Simulation summary

## (0001)-oriented AlN with three-quarters of a monolayer of fluorine atoms, referenced to the topmost aluminum layer, surface Al atom (bonded to 3 N, and to S of the adsorbate; 1.7 Å below the adsorbate-free surface's top heavy atom) beside intact adsorbed H2S, coverage 1.00 per nm²
r²SCAN on r²SCAN+rVV10 geometries results
remark: the slab has an unscreened polarization field; a bond of the surface opens
atoms-in-molecules (AIM) charge on Al in the ground state: 2.37 e
net Bader charge of the core-ionized aluminum atom, core-hole charge included: 2.52 e

## Hf₂Si₂O₅N₂ in the amorphous state, reaction Hf-N + H2 → Hf-H + H-N of one molecule with one Hf-N bond, at one 2.22 Å bond picked as typical, with the attacked Hf bonded to 3 O and 4 N, and the leaving N to 4 Hf at angles of 94°, 112° and 113° to the bond
PBE0-D3(BJ) on r²SCAN+rVV10 geometries results
remark: a learned potential made the glass; the attacked bond doesn't fully break
calculated E_LUMO − E_HOMO at Γ for the TS cell: 4.91 eV
calculated supercell band gap at Γ in the product state: 4.86 eV

## MoO₂Br₂ adsorbed on the Si-terminated Mo₅Si₃(110) surface
detailed balance with unit sticking on optB88-vdW//rev-vdW-DF2 results
remark: the same calculation in rev-vdW-DF2 missed its lab check on binding energies
log₁₀ of the desorption rate coefficient in s⁻¹ at 200 °C: -10.4
log₁₀ of the desorption rate coefficient in s⁻¹ at 300 °C: -5.3
log₁₀ of the desorption rate coefficient in s⁻¹ at 400 °C: -1.7

## β-Si3N4(0001) with 6.0 NH2 and 6.0 NH per nm², band of the symmetric C-H stretch of CH3 bonded to C (one mode per cell) at the reacting site after the step N-H* + Si(nPr)(OMe)3 → N-Si(nPr)(OMe)2* + MeOH, 1.5 nm² cell
rev-vdW-DF2 results
remark: not checked against measurements; the product may have lower forms
IR intensity per cell with the field normal to the surface: 2.0 km/mol

## wurtzite GaN in P63mc, Al on Ga's site next to Zn on Ga's site, charge 0, spin 1/2, about C1 symmetry, nucleus: N with 3 Ga at 1.95 Å and 1 Zn at 2.24 Å, with the most spin
hybrid DFT (HSE06) results
net p-electron spin within the atom's projector augmented-wave sphere: 0.394 electrons

## second transition state in the aqueous cleavage of the Si-O bond of Si(OH)F2-OSi(OH)3 (a cluster model of SiO2) by HF with HCl, 3 further explicit waters, etchant at 1 mol/L, its parts already together, associative path; at this point: H transfer
B3LYP-D4/C-PCM results
d(Si–O) for the bond to the leaving group: 1.834 Å
imaginary-mode frequency νi (magnitude): 279 cm⁻¹

## gas-phase formation of MoH₂Cl₂ and HCl from MoHCl₃ and H₂ by protonolysis
PW6B95-D3(BJ)//ωB97X-D3(BJ) results
remark: the same calculation in ωB97M-V missed its lab check on activation energies; the saddle lies below the separated products
H(TS) − H(separated reactants) at 298 K on the triplet (S = 1) surface: 129.2 kJ/mol

## Q³ α-cristobalite SiO₂(101) surface (4.9 SiOH nm⁻²), band of the bend of OH bonded to Si (mixed with the Si-O stretch of OH bonded to Si; motion of the slab's own bonds; the lower in wavenumber of 2 such; 2 modes per cell) at the reacting site before the step O-HfCl3* + Me2NNH2 → O-HfCl2(NHNMe2)* + HCl (earlier: HfCl4 binds at O-H and loses Cl as HCl), 1.6 nm² cell
r²SCAN+rVV10 results
remark: not checked against measurements; less sure, as it couples to atoms that were held
IR intensity per cell with the field normal to the surface: 50 km/mol

## host oxygen atom close to the amorphous Al₂O₃/SnO(001) interface, 6.0 Å into the amorphous Al2O3 from interface 1, total charge +1, reaction: O-H → H on another O, sought towards the channel's middle
HISS results
remark: one path at one site in one model; not checked against measurements
energy barrier from the initial state to the transition state: 0.74 eV

## amorphous SiOCN with 11 at.% H (Si₄₀O₄₀N₁₈C₁₀H₁₄ model), reaction Si-O + HBr → Si-Br + H-O of one molecule with one Si-O bond, at one 1.62 Å bond picked as typical, with the attacked Si bonded to 3 O and 1 N, and the leaving O to 2 Si at an angle of 120° to the bond
r²SCAN+rVV10 results
remark: the glass is a bond-switching model; the attacked bond doesn't fully break
reaction-energy zero-point correction ΔZPE (free gas and pristine glass as reference): 0.14 eV

## HfZrO4 in Pc, Si on Hf's site next to a vacancy of O, on the O site with 2 Hf + 1 Zr neighbours at a mean 2.11 Å, net spin 0 μB at charge 0 and 1 μB at charge -1, in a metastable form at charge -1
HISS results
remark: it has rearranged away from the named sites; the host also self-traps holes; such values missed their lab check
emission FWHM at 0 K for hole capture in charge state -1: 0.53 eV

## a-In–Ga–Zn–O with cation ratio In:Ga:Zn = 2:3:1, O atom (bonded to 2 In and 2 Ga at 1.87 to 2.40 Å), defect-free, quenched sample 3
DFT (r2SCAN) results
remark: such values missed their lab check; a learned potential made the glass; the sign means little, as η is near 1
C_Q(¹⁷O): 2.39 MHz
ηQ: 0.94

## non-crystalline In-Zn oxide of metal composition In:Zn = 2:1, O atom (bonded to 2 In and 1 Zn; 3.10 Å from the defect) at interstitial H (charge +1; as a hydroxyl; nearest metals In at 2.6 Å, In at 2.7 Å, In at 3.0 Å, In at 3.1 Å and In at 3.1 Å)
DFT (r2SCAN) results
remark: not checked against measurements; a learned potential made the glass; includes a lasting rearrangement of the glass; without the cell's charged background, about 0.2 eV higher per unit of positive charge; with the core hole its sign may differ
O 1s XPS binding energy shift (initial-state approximation) referenced to the mean of all O sites in the defect-free film: -0.19 eV
O 1s binding energy shift without final-state effects, relative to the same atom in the absence of the defect: -0.05 eV

## a-In–Ga–Zn–O with cation ratio In:Ga:Zn = 4:1:1, In atom (bonded to 5 O; 3.24 Å from the defect) at an O vacancy (charge +2; the missing O was bonded to 2 In and 1 Ga; nearest metals In at 2.5 Å, Ga at 2.6 Å, In at 2.6 Å, In at 3.2 Å and In at 3.5 Å)
DFT (r2SCAN) results
remark: such values missed their lab check, which had only other elements; a learned potential made the glass
¹¹⁵In quadrupolar coupling constant C_Q: -191 MHz
ηQ: 0.54

## amorphous InGaZnO4 (cooled at 270 K/ps), Zn atom (bonded to 4 O; 2.54 Å from the defect) at interstitial H (charge +1; as a hydroxyl; nearest metals Ga at 2.4 Å, Zn at 2.5 Å, Ga at 3.2 Å, Ga at 3.3 Å and In at 3.4 Å)
DFT (r2SCAN) results
remark: not checked against measurements; a learned potential made the glass; without the cell's charged background, about 0.2 eV higher per unit of positive charge; with the core hole its sign may differ
Zn 1s XPS binding energy shift (initial-state approximation) referenced to the mean of all Zn sites in the defect-free film: 0.49 eV
Zn 1s binding energy shift without final-state effects, relative to the same atom in the absence of the defect: 0.08 eV

## Ru₂Al₃ in I4/mmm, substrate-free layer, 0.66 nm thick, parallel to the (101) plane, 11 atomic layers, both faces Al-terminated and cut 0.58 Å above the next Al layer, 300 K, current along [010]
PBEsol + non-self-consistent spin-orbit coupling on rescaled r²SCAN geometries results
remark: not checked against measurements
ballistic conductance normalised to width: 4.58 G₀/nm
specific ballistic conductance Gb/A: 0.538 ×10¹⁵ S/m²
ratio of ballistic conductance per cross-sectional area to that of the bulk: 1.09
CRTA conductivity divided by the bulk value at identical τ: 0.734

## reactant complex of the gas-phase abstraction Ni(Me-amd)2 + H → Ni(CH3NC(CH3)NCH2)(Me-amd) + H2, doublet; Me-amd: N,N'-dimethylacetamidinate
r²SCAN-D4//ωB97X-D3(BJ) results
remark: not checked against measurements
298 K enthalpy referenced to the isolated reactants: -135.3 kJ/mol

## tetragonal (P42/nmc) Hf₀.₅Zr₀.₅O₂ co-doped with Gd on 6.25% and Ti on 3.12% of the cation sites, with compensating vacancies on 1.56% of the O sites, stress-free, one quasi-random Zr15Hf14Gd2TiO63 cell
r²SCAN+rVV10 results
Born effective charge Z* of Gd (average): 4.07 e
Born effective charge Z* of Hf (average): 5.32 e
Born effective charge Z* of Zr (average): 5.37 e
Born effective charge Z* of Ti (average): 4.93 e
Born effective charge Z* of O (average): -2.67 e

## Ir(111) surface with a 1/4 ML (2×2) oxygen overlayer in fcc hollow sites, surface Ir atom (bonded to 9 Ir, and to Ir of the adsorbate; 1.2 Å below the adsorbate-free surface's top heavy atom; one of 3 alike) beside intact adsorbed (1,3-cyclohexadiene)(methylcyclopentadienyl)iridium, coverage 0.98 per nm²
RPBE ΔSCF on r²SCAN+rVV10 geometries results
remark: its lab check passed, but had no case like this; partly dissociated, with a bond stretched by over 18%; a bond of the surface opens
Ir 4f7/2 core-level binding energy relative to EF (calibrated against one experimental peak): 60.52 eV
Ir 4f7/2 binding energy shift relative to the substrate peak: -0.29 eV

## RhCl(CO)₂* → RhCl(CO)* + CO* on Rh(111) precovered with 15.9 Zn atoms/nm², 1.01 nm² cell
harmonic transition-state theory on r²SCAN+rVV10//rev-vdW-DF2 results
remark: the same calculation in rev-vdW-DF2 missed its lab check on clean surfaces' barriers; it may split as it lands; the slab's lower magnetic state isn't used; may be too fast, as any rise to the separated fragments isn't counted
log10 of the forward rate constant in s⁻¹ at 200 °C: 3.2
log10 of the forward rate constant in s⁻¹ at 300 °C: 4.9
log10 of the forward rate constant in s⁻¹ at 400 °C: 6.0

## a shorted capacitor of polar (Pca21) Hf0.5Zr0.5O2 (111) between Rh(111) electrodes, 6 cation planes thick, ordered alloy, fcc Rh strained to fit the film, abrupt single-domain model, polarization counted from cubic fluorite, with 1/2 O added for each outermost cation at its top interface, at the top electrode
PBEsol with a finer k-mesh on r²SCAN+rVV10 geometries results
remark: the same calculation in r2SCAN+rVV10 missed its lab check; includes any change in the interface's bonding
ΔφBn on switching P from pointing toward the electrode to pointing away from it: -0.18 eV

## the aqueous cleavage of the Si-O bond of SiH2(OSiH3)-OSiH3 (a cluster model of hydrogen silsesquioxane) by F⁻, 3 further explicit waters, etchant at 1 mol/L, associative path
PBE0-D3(BJ)/SMD//B3LYP-D4 results
remark: this method missed its lab check; the change with temperature is unreliable; rough, as its top isn't a saddle
per-bond log10 TST rate (rate in s⁻¹) for 1 M etchant at T = 80 °C: 1.3

## bare Pd(100) following chlorine adsorption, 19.8 × 10¹⁴ cm⁻² Cl added, reaction 1/2 Cl2(g) → Cl(surface), 1.21 nm² cell
r²SCAN+rVV10 results
remark: this method missed its lab check; a rebuilt layer, which a real surface needn't reach; its electronic state is in doubt; r2SCAN+rVV10's magnetism here may be an artefact
mean energy of reaction for building up this coverage from zero: -1.30 eV
coverage-averaged reaction energy, 13.2 nm⁻² → this coverage: -0.95 eV

## breaking of the silicon-silicon bond in SiH₂(SiH₃)-SiH₃ (a molecular model of silicon) by the F⁻ ion in water, 4 further explicit waters, etchant at 1 mol/L, associative path
DLPNO-CCSD(T)/CBS//B3LYP-D4 plus ωB97M-V/SMD solvation results
remark: this method missed its lab check
Δ‡G at 25 °C (greatest increase from the reactants or any preceding local minimum): 120.3 kJ/mol
per-bond log10 TST rate (rate in s⁻¹) for 1 M etchant at T = 25 °C: -8.3